DFT results

When the reaction Mo((CH3)3CN)2(N(CH3)2)2* → Mo((CH3)3CN)2(CH3NCH2)(N(CH3)2)* + H* on Mo(321) precovered with 7.8 O per nm² (1.67 nm² cell) is calculated with harmonic transition-state theory on optB88-vdW//rev-vdW-DF2 (remark: the same calculation in rev-vdW-DF2 missed its lab check on clean surfaces' barriers; the layer rearranges into a higher form than its reference, and a lower one may exist; may be too fast, as any rise to the separated fragments isn't counted), the log10(reaction probability per collision from the gas) at 300 °C, site blocking by the layer ignored is 0.0. We ran harmonic transition-state theory on optB88-vdW//rev-vdW-DF2 on the reaction CH3CH(CH3)OH* → CH3C(CH3)OH* + H* on Ir(111) precovered with 7.8 CO per nm² (1.03 nm² cell) (remark: the same calculation in rev-vdW-DF2 missed its lab check on clean surfaces' barriers; the barrier may be too high, as the path starts above the reactants' lowest state; the layer rearranges into a higher form than its reference, and a lower one may exist; the barrier may be too low, as DFT didn't follow the whole path; any barrier to entering the layer is left out; may be too fast, as any rise to the separated fragments isn't counted) and found that its log10(reaction probability per collision from the gas) at 300 °C, site blocking by the layer ignored is -4.8. When the reaction (CH3)2NNH2* → N(CH3)2* + NH2* on Ru(0001) precovered with 1.3 dmbd per nm² (1.59 nm² cell, dmbd: 2,3-dimethylbutadiene) is calculated with harmonic transition-state theory on r2SCAN+rVV10//rev-vdW-DF2 (remark: the same calculation in rev-vdW-DF2 missed its lab check on clean surfaces' barriers; any barrier to entering the layer is left out; may be too fast, as any rise to the separated fragments isn't counted), the log10(reaction probability per collision from the gas) at 300 °C, site blocking by the layer ignored is 0.0. We ran harmonic transition-state theory on RPBE//rev-vdW-DF2 on the reaction Rh(C2H4)2(acac)* → Rh(C2H4)2* + acac* on Rh(211) precovered with 1.7 acac per nm² (1.78 nm² cell, acac: acetylacetonate) (remark: a lower path may have been missed; any barrier to entering the layer is left out; DFT didn't follow the whole path; may be too fast, as any rise to the separated fragments isn't counted) and found that its log10(reaction probability per collision from the gas) at 300 °C, site blocking by the layer ignored is -24.9. When SiH2Cl2(ads) → SiHCl2(ads) + H(ads) on Si-terminated PtSi(011), axes b < a < c, at an Pt precoverage of 17.7 nm⁻² (1.58 nm² cell) is calculated with harmonic transition-state theory on optB88-vdW//rev-vdW-DF2 (remark: the same calculation in rev-vdW-DF2 missed its lab check on clean surfaces' barriers), the log10 γ at 300 °C, γ = reaction probability per gas-surface collision is 0.0.